Calculated properties

monoclinic HfO2, nearest-neighbor W_Hf–Y_Hf pair, charge -1, spin 1, about C1 symmetry, nucleus: Hf with 7 O at 2.04 to 2.23 Å, 3.4 Å from the atom with the most spin / HSE (remark: hardly checked against measurements for such a metal; the isotropic part lacks core polarization) / smallest-magnitude principal value of the ¹⁷⁷Hf hyperfine tensor: 4.84 MHz / hafnium-177 hyperfine interaction tensor eigenvalue with the middle absolute value: 5.13 MHz / ¹⁷⁷Hf A-tensor eigenvalue of largest magnitude: 5.53 MHz